Within band alignment in DD-RSH-CAM (as a correction to r2SCAN+rVV10), a (111̄) slab of Ga(OH)₂F (P1̄, #2) (against: InP) (remark: about 0.5 eV less on a face of like energy) is found to have a DD-RSH-CAM valence band offset (hole barrier from InP) of 6.29 eV.